LaAlMoO6 (P312) was studied in r²SCAN, where its strongest infrared line wavenumber equals 485 1/cm, its infrared intensity IIR of the strongest IR-active phonon equals 2952 km/mol, its combined IR intensity of all vibrational modes equals 11225 km/mol and its wavenumber of the highest-lying longitudinal polar phonon equals 786 1/cm.